Computed values

According to r²SCAN+DMFT at 600 K with no U on the anions, paramagnetic, from the conductivity under 0.5 eV, vanadium(IV) oxide (I4/m, no. 87) (double counting: following, bands: r2scan, kelvin: 600, wavelength: 633) (remark: as a metal, which may be false) has a ħω_p (DMFT, σ(ω) integrated from 0 to 0.5 eV) of 1.32 eV.

According to r²SCAN+DMFT at 600 K with no U on the anions and a fixed double counting, paramagnetic, from the conductivity under 0.5 eV, CaCoN (P42/mmc, no. 131) (double counting: fixed, bands: r2scan, kelvin: 600, wavelength: 5000) (remark: as a metal, which may be false) has a ħω_p (DMFT, σ(ω) integrated from 0 to 0.5 eV) of 4.02 eV.